Calculated properties

LAK ΔSCF on r2SCAN geometries predicts that a Ga atom (with a share of the trapped electrons; neighbours O at 1.87, 1.93 and 1.98 Å; nearest metal Zn at 2.39 Å; 4.47 Å from the defect) at interstitial H (charge -1; as a hydroxyl; nearest metals Ga at 2.4 Å, Zn at 2.5 Å, Zn at 2.6 Å, In at 2.7 Å and In at 2.8 Å) in a-InGaZnO4 obtained at a quenching rate of 3 K ps⁻¹ (remark: not checked against measurements; a learned potential made the glass; metals trap two of the electrons, and in HSE06 such forms are almost never as stable as charge +1; includes a lasting rearrangement of the glass; without the cell's charged background, about 0.2 eV higher per unit of positive charge) has a Ga 2p XPS binding energy shift vs. the mean over Ga atoms in the defect-free film of -0.12 eV.